Calculated properties

Compound  Space group  Theory  Volume [Å³ per atom]
intermetallic ScZr3  Pm-3m  GGA-PBEsol  22
scandium molybdenum oxide (Sc2MoO6)  P321  r²SCAN  12
VS2  P-6m2  r²SCAN+rVV10  18
calcium cadmium oxide (CaCdO2)  P4/mmm  r²SCAN  13